ZrN (space group Fm-3m), Mn on N's site / DFT-r2SCAN / Bader charge on Mn: -1.70 e / atomic magnetic moment of manganese: 0.0 μB / relaxation volume ΔV_rel: 11.5 Å^3 / shortest Mn-Zr interatomic distance: 2.35 Å